Calculations on Nb3CuAg (I4mm) with AM05 yield a density of states within about 0.4 eV of the Fermi level of 0.627 states/eV per atom.